Sn4C3Ge (R3m), neutral C self-interstitial (C(i)), 32-atom supercell, referenced to the pure elements | PBE | formation energy E_f: 1.21 eV
In7Bi (P-6m2), Pb atom occupying an In lattice site (PbIn) (site 3 of 3), 14.3% Pb-doped | PBE (remark: doubtful: the k-mesh, or the interpolation on it, may be too coarse) | N(E) within ~0.4 eV of E_F: 0.500 states/eV per atom